| Compound | System | Theory | Remark | Result |
|---|---|---|---|---|
| LaSn3(111) on a MgGeP2(100) substrate | - | r2SCAN+rVV10 | - | shortest film–substrate distance 2.53 Å; interface dipole -0.78 eV |
| I41/amd YSi2(103) on C2/c GdNbO4(010) | - | r2SCAN+rVV10 | - | shortest film–substrate distance 1.76 Å; interface dipole 0.42 eV |
| Mg0.6P0.4O1.6–Si interface | - | dielectric-dependent PBE0 | a learned potential made the glass; this method failed its lab check | calculated energy gap of the insulator 8.398 eV |
| ScB12 contact on AlN(10-10) | - | DFT-r2SCAN | - | interfacial energy 2.44 J/m² |
| CdI2 on GaS | - | r2SCAN+rVV10 with HSE06 band edges | - | electron barrier from GaS into CdI2 -0.026 eV |
| BaZnOS(010) on a RuAl2(001) substrate | - | r2SCAN+rVV10 | - | work of separation 0.97 J/m²; shortest film–substrate distance 2.42 Å; interface dipole -1.05 eV |
| amorphous SiO2/largely crystalline HfO2 with a mixed oxide layer of 50% Lu and 50% Y | - | r2SCAN with HSE06's opening | a learned potential made the glass | calculated slab bandgap 4.936 eV |
| Ni dopant on the interfacial Pt site of the PtSi(110)/Si(111) contact | 1.3×10¹⁴ atoms/cm² | DFT-HSE06 | an idealized interface; the same calculation in r2SCAN failed its lab check | electron injection barrier at the contact 0.57 eV; valence-band Schottky barrier 0.58 eV |